Formula  Space group  System  Theory  Remark  Result
4H-ZnSe  P63mc  -  DFT (r2SCAN)  -  maximum squared thickness-shear coupling factor 0.0 %; maximum effective transverse piezoelectric coefficient e$_{31}$,f 0.04 C/m²; max. energy harvesting FoM 0.02 GPa
ZrSrN$_{2}$  P4/nmm, No. 129  -  DFT (r2SCAN)  -  highest longitudinal-optic (LO) polar mode frequency 769 1/cm
Bi3SeS3  P21/m  -  r²SCAN+SOC  The undoped crystal's own electrons and holes change the coefficient by 10 μV/K or more up to 10²¹ per cm³ at 300 K, up to 10²¹ at 600 K and up to 10²¹ at 900 K, and the second set's often at heavier doping and lower temperature too. Those values, of which some even have their sign reversed, hang on the overlap, and on giving electrons and holes the same relaxation time. r2SCAN can close a real gap. HSE06 gives these bands no gap  thermopower of the undoped material at 300 K assuming DOS-proportional scattering 0 uV/K; thermopower of the undoped material at 600 K assuming DOS-proportional scattering 6 uV/K; thermopower of the undoped material at 900 K assuming DOS-proportional scattering 11 uV/K
SbB$_{3}$O$_{6}$  C2, No. 5  -  DFT (r2SCAN)  -  Fröhlich polaron binding energy E$_{p}$ (hole) 357 meV; electron Fröhlich polaron binding energy 190 meV
SiAs4Te7  P-3m1  -  HSE06+SOC  -  intrinsic carrier conc. (T = 300 K) 4.4e+17 per cm³; intrinsic carrier conc. (T = 600 K) 1.1e+19 per cm³; intrinsic carrier conc. (T = 900 K) 4.7e+19 per cm³
VInMg$_{2}$N$_{4}$  Pmn2$_{1}$, No. 31  -  DFT (r2SCAN)  -  mean polar LO phonon energy 79 meV
Ba4SrFe5O15  P4/mmm  -  r²SCAN+U  has imaginary modes; without LO-TO splitting  highest optical phonon frequency at Γ 503 1/cm
bulk Janus 3R-molybdenum sulfoselenide  -  -  HSE06+SOC  -  ratio of electrical conductivity to relaxation time at 900 K without doping 0.0030 ×10¹⁸ per Ω m s
ordered Mg$_{0.25}$Zn$_{0.75}$F$_{2}$  Cm, No. 8  -  DFT (r2SCAN)  -  vibrational free energy at 50 K 49 meV atom⁻¹; vibrational free energy at 100 K 46 meV atom⁻¹; vibrational free energy at 200 K 33 meV atom⁻¹; vibrational free energy at 298 K 11 meV atom⁻¹; vibrational free energy at 600 K -96 meV atom⁻¹; vibrational free energy at 1000 K -295 meV atom⁻¹
AlBS$_{3}$  Cmc2$_{1}$, No. 36  -  r²SCAN+rVV10  -  mean on-site interatomic force constant (IFC) for Al 180 N/m; mean on-site interatomic force constant (IFC) for B 216 N/m; mean on-site interatomic force constant (IFC) for S 193 N/m
Rh$_{2}$CaO$_{4}$  Pnma, No. 62  at a temperature of 600 K  DFT (r2SCAN)  -  upper cut-off frequency enclosing 50% of the integrated spectral thermal conductivity κ(ω) 94 1/cm; upper cut-off frequency enclosing 90% of the integrated spectral thermal conductivity κ(ω) 219 1/cm
scheelite-type strontium chromate(VI)  -  at a temperature of 600 K  DFT (r2SCAN)  -  frequency below which phonons contribute 50% of κ$_{L}$ in 100 nm grains 74 1/cm; frequency below which phonons contribute 90% of κ$_{L}$ in 100 nm grains 388 1/cm